DFT results

With PBE0-D3(BJ)//ωB97X-D3(BJ), we obtain for an intermediate in the gas-phase exchange of ligands between MoO2Br2 and BCl3 to give MoO2BrCl and BBrCl2 (singlet, with both the old and the new bonds) (remark: not checked against measurements) a ΔH(298 K) relative to separated reactants of 36.2 kJ/mol.